Computed values

According to r2SCAN+rVV10//rev-vdW-DF2, the SiH₃ adlayer on the Si-terminated NbSi₂(101̄2) surface (simulation cell of 1.53 nm² in the surface plane) (remark: not checked against measurements; at best metastable in rev-vdW-DF2) has a mean formation energy per adsorbate (9.8 per nm², against SiH4(g) and H2(g)) of -0.12 eV.
According to rev-vdW-DF2, an adsorption layer of NH₂ on the (210) facet of TiSi (silicon termination, cell edges b < c < a) (simulation cell of 0.97 nm² in the surface plane) (remark: not checked against measurements; lies above a mixture of thinner and denser layers in rev-vdW-DF2) has a mean formation energy per adsorbate (10.3 per nm², against NH3(g) and H2(g)) of -0.31 eV.
According to r2SCAN+rVV10//rev-vdW-DF2, an adlayer of TiCp on Si-terminated C49-TiSi2(021) (axes a < c < b) (simulation cell of 1.36 nm² in the surface plane) (remark: not checked against measurements) has a mean formation energy per adsorbate (2.9 per nm², against Ti(s), CH4(g) and H2(g)) of 3.74 eV.
At the optB88-vdW//rev-vdW-DF2 level, SiH(ads) on tetragonal MoSi₂(112), Si termination (simulation cell of 1.24 nm² in the surface plane) (remark: not checked against measurements; may be far too high, as forms that rebuild the surface were set aside) shows a mean formation energy per adsorbate (4.8 per nm², against SiH4(g) and H2(g)) of -0.22 eV.
At the optB88-vdW//rev-vdW-DF2 level, an adlayer of MoCp on Mo(110) (simulation cell of 1.75 nm² in the surface plane) (remark: not checked against measurements; at best metastable in rev-vdW-DF2; a forced packing, past saturation) shows a mean formation energy per adsorbate (4.6 per nm², against Mo(s), CH4(g) and H2(g)) of 5.15 eV.
According to rev-vdW-DF2, an adlayer of atomic P on Ni/Si-terminated NiSi(010) (axes b < a < c) (1.16 nm² cell) (remark: not checked against measurements) has a mean formation energy per adsorbate (14.7 per nm², against PH3(g) and H2(g)) of -0.62 eV.
According to RPBE//rev-vdW-DF2, Cl overlayer of adatoms on Al-terminated RuAl(100) (simulation cell of 1.07 nm² in the surface plane) (remark: not checked against measurements; at best metastable in rev-vdW-DF2; a forced packing, past saturation; lies above a mixture of thinner and denser layers in rev-vdW-DF2) has a mean formation energy per adsorbate (13.0 per nm², against Cl2(g)) of -1.02 eV.
At the optB88-vdW//rev-vdW-DF2 level, atomic Ir adsorbed on Si-terminated IrSi(011) (axes b < a < c) (simulation cell of 1.57 nm² in the surface plane) (remark: not checked against measurements; at best metastable in rev-vdW-DF2; lies above a mixture of thinner and denser layers in rev-vdW-DF2; may be far too high, as forms that rebuild the surface were set aside) shows a mean formation energy per adsorbate (15.3 per nm², against Ir(s)) of 0.54 eV.
According to RPBE//rev-vdW-DF2, SiH₃(ads) on tetragonal WSi₂(112), Si termination (simulation cell of 1.24 nm² in the surface plane) (remark: not checked against measurements) has a mean formation energy per adsorbate (7.2 per nm², against SiH4(g) and H2(g)) of 0.07 eV and a mean formation energy per adsorbate (9.6 per nm², against SiH4(g) and H2(g)) of 0.42 eV.
At the r2SCAN+rVV10//rev-vdW-DF2 level, F overlayer of adatoms on Si-terminated TaSi₂(101̄2) (simulation cell of 1.53 nm² in the surface plane) (remark: not checked against measurements) shows a mean formation energy per adsorbate (0.7 per nm², against F2(g)) of -4.07 eV, a mean formation energy per adsorbate (2.0 per nm², against F2(g)) of -4.11 eV and a mean formation energy per adsorbate (5.9 per nm², against F2(g)) of -4.14 eV.
At the r2SCAN+rVV10//rev-vdW-DF2 level, CH₃C-covered Ni-terminated δ-Ni₂Si(100), indexed with b < a < c (simulation cell of 1.05 nm² in the surface plane) (remark: not checked against measurements) shows a mean formation energy per adsorbate (1.0 per nm², against CH4(g) and H2(g)) of 2.04 eV, a mean formation energy per adsorbate (1.9 per nm², against CH4(g) and H2(g)) of 2.10 eV, a mean formation energy per adsorbate (2.9 per nm², against CH4(g) and H2(g)) of 2.33 eV and a mean formation energy per adsorbate (9.6 per nm², against CH4(g) and H2(g)) of 2.74 eV.
At the r2SCAN+rVV10//rev-vdW-DF2 level, an adlayer of N(CH3)2 on Co/Si-terminated CoSi(100) (1.17 nm² cell) (remark: not checked against measurements; the slab's lower magnetic state isn't used) shows a mean formation energy per adsorbate (6.0 per nm², against CH4(g), NH3(g) and H2(g)) of 1.79 eV.
According to RPBE//rev-vdW-DF2, an adlayer of CH3O on Rh(211) (1.07 nm² cell) (remark: the surface itself rearranges; lies above a mixture of thinner and denser layers in rev-vdW-DF2) has a mean formation energy per adsorbate (11.2 per nm², against CH4(g), H2O(g) and H2(g)) of 2.44 eV.
At the r2SCAN+rVV10//rev-vdW-DF2 level, a layer of Me-amd* on Ru(101̄5) (1.35 nm² cell, Me-amd: N,N'-dimethylacetamidinate) (remark: not checked against measurements; a forced packing, past saturation) shows a mean formation energy per adsorbate (4.4 per nm², against CH4(g), NH3(g) and H2(g)) of 3.63 eV and a mean formation energy per adsorbate (5.2 per nm², against CH4(g), NH3(g) and H2(g)) of 4.53 eV.
At the r2SCAN+rVV10//rev-vdW-DF2 level, N/Ti-terminated TiN(100) with an adlayer of Ti atoms (simulation cell of 1.07 nm² in the surface plane) (remark: not checked against measurements; may include the slab's own magnetism) shows a mean formation energy per adsorbate (11.2 per nm², against Ti(s)) of 0.02 eV and a mean formation energy per adsorbate (14.0 per nm², against Ti(s)) of 0.17 eV.
At the optB88-vdW//rev-vdW-DF2 level, Mo/N-terminated β-Mo₂N(001) covered with atomic carbon (simulation cell of 1.08 nm² in the surface plane) (remark: not checked against measurements) shows a mean formation energy per adsorbate (0.9 per nm², against CH4(g) and H2(g)) of 0.62 eV, a mean formation energy per adsorbate (3.7 per nm², against CH4(g) and H2(g)) of 0.72 eV and a mean formation energy per adsorbate (5.6 per nm², against CH4(g) and H2(g)) of 0.90 eV.
At the RPBE//rev-vdW-DF2 level, an adlayer of SiF on Pt(111) (1.29 nm² cell) (remark: the surface itself rearranges) shows a mean formation energy per adsorbate (7.0 per nm², against HF(g), SiH4(g) and H2(g)) of -2.63 eV.
At the RPBE//rev-vdW-DF2 level, a layer of adsorbed CN on N-terminated ε-TaN(101̄1) (simulation cell of 1.12 nm² in the surface plane) (remark: not checked against measurements; the surface itself rearranges; a forced packing, past saturation) shows a mean formation energy per adsorbate (12.5 per nm², against CH4(g), NH3(g) and H2(g)) of 3.45 eV.
According to r2SCAN+rVV10//rev-vdW-DF2, an adlayer of RuCp on Ru/Si-terminated CsCl-type RuSi(110) (simulation cell of 1.7 nm² in the surface plane) (remark: not checked against measurements; may be too high, as it was run without spin) has a mean formation energy per adsorbate (4.1 per nm², against Ru(s), CH4(g) and H2(g)) of 6.25 eV.
According to r2SCAN+rVV10//rev-vdW-DF2, H adatom layer on the (111) face of nickel (simulation cell of 0.85 nm² in the surface plane) (remark: not checked against measurements) has a mean formation energy per adsorbate (16.5 per nm², against H2(g)) of -0.63 eV, a mean formation energy per adsorbate (18.9 per nm², against H2(g)) of -0.63 eV and a mean formation energy per adsorbate (23.6 per nm², against H2(g)) of -0.48 eV.
According to optB88-vdW//rev-vdW-DF2, CHC adlayer on the Al/Co-terminated CoAl(110) surface (simulation cell of 0.91 nm² in the surface plane) (remark: not checked against measurements; lies above a mixture of thinner and denser layers in rev-vdW-DF2) has a mean formation energy per adsorbate (2.2 per nm², against CH4(g) and H2(g)) of 2.40 eV and a mean formation energy per adsorbate (3.3 per nm², against CH4(g) and H2(g)) of 2.37 eV.
At the r2SCAN+rVV10//rev-vdW-DF2 level, an adlayer of PtCp on Si-terminated PtSi(011) (axes b < a < c) (simulation cell of 1.58 nm² in the surface plane) (remark: not checked against measurements; the surface itself rearranges) shows a mean formation energy per adsorbate (3.8 per nm², against Pt(s), CH4(g) and H2(g)) of 5.89 eV and a mean formation energy per adsorbate (4.4 per nm², against Pt(s), CH4(g) and H2(g)) of 6.03 eV.
According to rev-vdW-DF2, I overlayer of adatoms on Al-terminated Al₃Ta(110) (simulation cell of 1.4 nm² in the surface plane) (remark: not checked against measurements; at best metastable in rev-vdW-DF2; may be far too high, as forms that rebuild the surface were set aside) has a mean formation energy per adsorbate (7.9 per nm², against I2(g)) of -1.19 eV.
At the RPBE//rev-vdW-DF2 level, the CH adlayer on the Si-terminated CoSi₂(111) surface (simulation cell of 1.12 nm² in the surface plane) (remark: not checked against measurements) shows a mean formation energy per adsorbate (0.9 per nm², against CH4(g) and H2(g)) of 2.31 eV.
At the r2SCAN+rVV10//rev-vdW-DF2 level, an adlayer of Cp on Al-terminated Al3Ti(110) (1.4 nm² cell) (remark: not checked against measurements; the surface itself rearranges; a forced packing, past saturation) shows a mean formation energy per adsorbate (6.4 per nm², against CH4(g) and H2(g)) of 7.42 eV.
At the optB88-vdW//rev-vdW-DF2 level, Al(CH₃)(ads) on Co(0001) (simulation cell of 0.85 nm² in the surface plane) (remark: not checked against measurements) shows a mean formation energy per adsorbate (9.4 per nm², against Al(s), CH4(g) and H2(g)) of -0.61 eV and a mean formation energy per adsorbate (10.6 per nm², against Al(s), CH4(g) and H2(g)) of -0.43 eV.
According to optB88-vdW//rev-vdW-DF2, CH₃O adlayer on Si-terminated MnP-type RhSi(011) (b < a < c) (simulation cell of 1.58 nm² in the surface plane) (remark: not checked against measurements) has a mean formation energy per adsorbate (0.6 per nm², against CH4(g), H2O(g) and H2(g)) of -0.30 eV, a mean formation energy per adsorbate (2.5 per nm², against CH4(g), H2O(g) and H2(g)) of -0.31 eV and a mean formation energy per adsorbate (5.1 per nm², against CH4(g), H2O(g) and H2(g)) of -0.33 eV.
At the optB88-vdW//rev-vdW-DF2 level, atomic Hf overlayer on HfN(100) with both Hf and N exposed (simulation cell of 1.03 nm² in the surface plane) (remark: not checked against measurements; the program warned about an electronic state) shows a mean formation energy per adsorbate (1.0 per nm², against Hf(s)) of 2.17 eV, a mean formation energy per adsorbate (9.7 per nm², against Hf(s)) of 0.04 eV and a mean formation energy per adsorbate (12.7 per nm², against Hf(s)) of 0.22 eV.
At the optB88-vdW//rev-vdW-DF2 level, the CH₃O adlayer on the Si-terminated NiSi₂(111) surface (simulation cell of 1.15 nm² in the surface plane) (remark: not checked against measurements; the surface itself rearranges) shows a mean formation energy per adsorbate (8.7 per nm², against CH4(g), H2O(g) and H2(g)) of 0.03 eV and a mean formation energy per adsorbate (9.5 per nm², against CH4(g), H2O(g) and H2(g)) of 0.13 eV.
According to optB88-vdW//rev-vdW-DF2, SiF(ads) on Ir(111) (simulation cell of 1.03 nm² in the surface plane) (remark: the surface itself rearranges) has a mean formation energy per adsorbate (11.6 per nm², against HF(g), SiH4(g) and H2(g)) of -2.41 eV.
According to r2SCAN+rVV10//rev-vdW-DF2, Si-terminated Mo₅Si₃(110) with additional Si adatoms on top (simulation cell of 1.01 nm² in the surface plane) (remark: not checked against measurements; at best metastable in rev-vdW-DF2; lies above a mixture of thinner and denser layers in rev-vdW-DF2) has a mean formation energy per adsorbate (15.9 per nm², against SiH4(g) and H2(g)) of -0.03 eV.
At the r2SCAN+rVV10//rev-vdW-DF2 level, an adlayer of atomic Al on Al-terminated γ-TiAl(110) (simulation cell of 1.37 nm² in the surface plane) (remark: not checked against measurements; the slab's lower magnetic state isn't used) shows a mean formation energy per adsorbate (0.7 per nm², against Al(s)) of 0.30 eV, a mean formation energy per adsorbate (8.8 per nm², against Al(s)) of -0.11 eV, a mean formation energy per adsorbate (11.0 per nm², against Al(s)) of -0.13 eV and a mean formation energy per adsorbate (17.5 per nm², against Al(s)) of -0.12 eV.